compound & space group & functional & density of states N(E) averaged over approximately E$_F$ ± 0.4 eV [states/eV per atom] & spin polarization ratio near the Fermi energy [%] & maximum local spin moment [μB] \\
\hline
triclinic Fe$_5$Pt$_4$Ni$_4$ & P-1 & optB88-vdW & 1.047 & -43.66 & 2.772 \\